Q: What does G₀W₀@r²SCAN give for Al2GeSe (I-42d)?
A: The offset of the lowest direct bandgap above the fundamental bandgap in one-shot GW before excitonic corrections is 0.20 eV.

Task: estimate the G₀W₀@r²SCAN result for MgZn2Se3 (Cc).
Answer: offset of the lowest direct bandgap above the fundamental bandgap in one-shot GW before excitonic corrections 0.00 eV

Q: What does G₀W₀@r²SCAN give for orthorhombic SrBi4Ti4O15?
A: The offset of the lowest direct bandgap above the fundamental bandgap in one-shot GW before excitonic corrections is 0.07 eV.

Task: estimate the G₀W₀@r²SCAN result for CaMg2N2 (P-3m1).
Answer: offset of the lowest direct bandgap above the fundamental bandgap in one-shot GW before excitonic corrections 0.00 eV

Task: estimate the G₀W₀@r²SCAN result for Sc2GeTe4 (R-3m).
Answer: offset of the lowest direct bandgap above the fundamental bandgap in one-shot GW before excitonic corrections 0.36 eV

Task: estimate the G₀W₀@r²SCAN result for CdAlSbS (R3m).
Answer: offset of the lowest direct bandgap above the fundamental bandgap in one-shot GW before excitonic corrections 0.00 eV

Q: What does G₀W₀@r²SCAN give for GaS (R-3m)?
A: The offset of the lowest direct bandgap above the fundamental bandgap in one-shot GW before excitonic corrections is 0.08 eV.

Q: What does G₀W₀@r²SCAN give for Li2SO4 (P21/c)?
A: The offset of the lowest direct bandgap above the fundamental bandgap in one-shot GW before excitonic corrections is 0.00 eV.

Task: estimate the G₀W₀@r²SCAN result for Bi2W2O9 (Pbcn).
Answer: offset of the lowest direct bandgap above the fundamental bandgap in one-shot GW before excitonic corrections 0.08 eV

Task: estimate the G₀W₀@r²SCAN result for BaSi4O9 (P321).
Answer: offset of the lowest direct bandgap above the fundamental bandgap in one-shot GW before excitonic corrections 0.00 eV

Q: What does G₀W₀@r²SCAN give for Rb2TeO4 (P2_1/c)?
A: The offset of the lowest direct bandgap above the fundamental bandgap in one-shot GW before excitonic corrections is 0.00 eV.

Q: What does G₀W₀@r²SCAN give for Ga(IO3)3 (P6_3)?
A: The offset of the lowest direct bandgap above the fundamental bandgap in one-shot GW before excitonic corrections is 0.07 eV.